First-principles data

With r2SCAN, we obtain for In5BP3Sb3 (P3m1, #156) an enthalpy of formation of 0.03 eV/atom. Calculations on Ga4Al2As3Sb3 (P3m1, #156) with r2SCAN yield an enthalpy of formation of -0.33 eV/atom. Calculations on Mg5Zn3S8 (Pm, #6) with PET-OMAD-S (machine-learned potential) yield an enthalpy of formation of -1.19 eV/atom. Calculations on CaPdAgSn2 (I-4m2, #119) with rMS-RPBEl yield an enthalpy of formation of -0.50 eV/atom. With r2SCAN, we obtain for Ag2GaAsSe4 (I-4, #82) an enthalpy of formation of -0.23 eV/atom. With LDA, we obtain for Ti2NbGe2 (P4/mbm, #127) (remark: doubtful: it includes the strain energy of another functional's geometry) an enthalpy of formation of -0.69 eV/atom. With LDA, we obtain for TiSn2S6 (R-3) (remark: doubtful: it includes the strain energy of another functional's geometry) an enthalpy of formation of -0.74 eV/atom. Calculations on NaCu2VTe4 (P-42m, #111) with LDA (remark: doubtful: it includes the strain energy of another functional's geometry) yield an enthalpy of formation of -0.23 eV/atom. Calculations on Ca3FeN3 (Cmcm, #63) with PBEsol yield an enthalpy of formation of -0.88 eV/atom. With PET-MAD-S 1.6 (machine-learned potential), we obtain for CuAg2NbS3Te (Cm, #8) (Cm ordering, 50% unlike pairs) an enthalpy of formation of -0.56 eV/atom. Calculations on GaAl5P4N2 (Cm, #8) with PET-OMAD-S+D3(BJ) (machine-learned potential) yield an enthalpy of formation of -0.59 eV/atom. With r2SCAN, we obtain for ScPtCuZn (F-43m, #216) an enthalpy of formation of -0.67 eV/atom.